Calculated properties

Crystal, Symmetry, System, Method, Remark, Result
YPd3Se4, Pm-3n, "neutral Pd-on-Se antisite, 32-atom cell, from the pure elements", HSE06 hybrid DFT, doubtful: it includes the strain energy of another functional's geometry, formation enthalpy 2.1 eV
ordered PtGe0.5Sn0.5, Pmmn, "V_Pt^{0} center, 32-atom simulation cell", r2SCAN meta-GGA, -, electronic DOS in a window of about ±0.4 eV centered on the Fermi energy 0.369 states/eV per atom
Ni3Ge2, R-3m, "(0001) surface, 18.3 Å film", GGA-PBEsol, -, E_surf 1.5 J m-2
thortveitite-type In2Ge2O7, C2/m, "Re substituting for In, 1 in 6", r2SCAN+D3(BJ)-ATM, "doubtful: the moment doesn't fit the electron count, so bands are partly filled on this k-mesh", M_tot per cell 2.83 μ_B; max. atomic spin moment m_s 1.611 μ_B
RbTlS, P3m1, -, AK13, -, calculated maximum gap around the Fermi energy 3.161 eV; calculated energy of the lowest unoccupied state relative to the highest occupied state 3.161 eV
La2Au4Ga3Si, C222, "In substituting for Au (site 1 of 3), 1 in 12", vdW-DF3-opt2, -, electronic DOS in a window of about ±0.4 eV centered on the Fermi energy 0.469 states/eV per atom
Mg6La3Zn3AsP8, P-62m, middle pair, r2SCAN meta-GGA, -, energy change ΔE on forming the pair from isolated defects -0.002 eV
CaZnPtGe2, I-4m2, "(100) surface, film 4.2 angstroms in thickness", HSE06 hybrid DFT, -, calculated bandgap 0.0 eV
Sc3SiS2, C2/m, "Ti_Sc center (site 1 of 2), site fraction 1/15", r2SCAN meta-GGA, -, electronic DOS in a window of about ±0.4 eV centered on the Fermi energy 0.351 states/eV per atom
fluorite-type NpH2, -, "Ta_Np center, site fraction 1/16", HSE06 hybrid DFT, not the ground state, electronic DOS in a window of about ±0.4 eV centered on the Fermi energy 0.199 states/eV per atom; spin polarization ratio near the Fermi energy -8.57 %; M_tot per cell 59.99 μ_B; max. atomic spin moment m_s 3.163 μ_B
Nb2WB6, R-3m, -, PET-OMAD-S (machine-learned potential), -, volume 9 Å³/atom
VW2Si6, I4/mmm, "(110) surface, film 6.7 angstroms in thickness", vdW-DF3-opt1, -, work function 4.4 eV